DFT results

| crystal | system | method | remark | result |
|---|---|---|---|---|
| exchange reaction WHF$_{5}$(g) + BH$_{3}$(g) → WH$_{2}$F$_{4}$(g) + BH$_{2}$F(g) | - | PW6B95-D3(BJ)//ωB97X-D3(BJ) (ωB97X-V for some structures) | not checked against measurements | 298 K enthalpy of the transition structure for elementary step 2 of 2 on the singlet PES relative to infinitely separated reactants -61.9 kJ mol⁻¹ |
| the gas-phase protolysis Ru(Me-amd)2(CO)2 + HCl → Ru(Me-amd)Cl(CO)2 + HMe-amd | HMe-amd: N,N'-dimethylacetamidine, Me-amd: N,N'-dimethylacetamidinate | ωB97M-V//ωB97X-D3(BJ) | this method missed its lab check on activation energies; DFT didn't confirm the whole path | 298 K enthalpy of the transition structure for elementary step 2 of 2 on the singlet PES relative to infinitely separated reactants -19.5 kJ mol⁻¹ |
| gas-phase ligand-exchange reaction Ni(acac)2 + SiCl$_{4}$ → Ni(acac)Cl + SiCl$_{3}$OC(CH$_{3}$)(CHC(CH$_{3}$)(O)) | acac: acetylacetonate | r²SCAN-D4//ωB97X-D3(BJ) | not checked against measurements; a ground state's spin is unsure | ΔH$_{TS}$ (T = 298 K, triplet, step 1/2, rel. to separated reactants) 3.3 kJ mol⁻¹ |
| vapor-phase SiCl2 insertion into a bond of RuCl2(CO)3 producing Ru(SiCl3)Cl(CO)3 | - | PBE0-D3(BJ)//ωB97X-D3(BJ) (ωB97X-V for some structures) | the same calculation in ωB97M-V missed its lab check on activation energies | 298 K enthalpy of the transition structure for elementary step 2 of 2 on the singlet PES relative to infinitely separated reactants -224.8 kJ mol⁻¹ |
| exchange reaction PtF$_{6}$(g) + SiCl$_{4}$(g) → PtClF$_{5}$(g) + SiCl$_{3}$F(g) | - | PBE0-D3(BJ)//ωB97X-D3(BJ) | not checked against measurements; DFT didn't confirm the whole path; strong spin-orbit coupling is left out | ΔH$_{TS}$ (T = 298 K, triplet, step 2/2, rel. to separated reactants) -24.6 kJ mol⁻¹ |
| exchange reaction PtF$_{6}$(g) + SiH$_{2}$Cl$_{2}$(g) → PtClF$_{5}$(g) + SiH$_{2}$ClF(g) | - | PBE0-D3(BJ)//ωB97X-D3(BJ) | not checked against measurements; a lower saddle may exist; strong spin-orbit coupling is left out | ΔH$_{TS}$ (T = 298 K, triplet, step 1/2, rel. to separated reactants) -47.5 kJ mol⁻¹ |
| gas-phase ligand exchange Co(EtCp)2 + AlH3 → CoH(EtCp) + AlH2(EtCp) | - | PW6B95-D3(BJ)//ωB97X-D3(BJ) | not checked against measurements | transition-state enthalpy (298 K, doublet, step 2 of 2) relative to infinitely separated reactants -39.0 kJ mol⁻¹ |
| formation of CuOI and N$_{2}$ from CuI and N$_{2}$O by gas-phase O-atom transfer | - | PW6B95-D3(BJ)//ωB97X-D3(BJ) | the same calculation in ωB97M-V missed its lab check on activation energies; a far lower saddle may exist | ΔH$_{TS}$ (T = 298 K, triplet, step 2/2, rel. to separated reactants) 149.6 kJ mol⁻¹ |
| gas-phase protolysis Ru(CH3)Cp(CO)2 + CH3OH → Ru(CH3O)Cp(CO)2 + CH4 | - | PW6B95-D3(BJ)//ωB97X-D3(BJ) | the same calculation in ωB97M-V missed its lab check on activation energies | 298 K enthalpy of the transition structure for elementary step 2 of 2 on the singlet PES relative to infinitely separated reactants 63.0 kJ mol⁻¹ |
| exchange reaction HfF$_{4}$(g) + BCl$_{3}$(g) → HfClF$_{3}$(g) + BCl$_{2}$F(g) | - | PBE0-D3(BJ)//ωB97X-D3(BJ) | not checked against measurements | 298 K enthalpy of the transition structure for elementary step 2 of 2 on the singlet PES relative to infinitely separated reactants -39.6 kJ mol⁻¹ |
| gas-phase oxidative-addition pathway from Co(CH$_{2}$CHCH$_{2}$)(CO)$_{2}$ + HI to CoH(CH$_{2}$CHCH$_{2}$)I(CO)$_{2}$ | - | r²SCAN-D4//ωB97X-D3(BJ) | the same calculation in ωB97M-V missed its lab check on activation energies | 298 K enthalpy of the transition structure for elementary step 2 of 2 on the singlet PES relative to infinitely separated reactants -27.9 kJ mol⁻¹ |
| reaction Ta(N(CH$_{3}$)$_{2}$)5(g) + SiH$_{2}$Cl$_{2}$(g) → Ta(N(CH$_{3}$)$_{2}$)4(SiHCl$_{2}$)(g) + HN(CH$_{3}$)$_{2}$(g) | - | PW6B95-D3(BJ)//ωB97X-D3(BJ) | not checked against measurements | 298 K enthalpy of the transition structure for elementary step 1 of 2 on the singlet PES relative to infinitely separated reactants 65.9 kJ mol⁻¹ |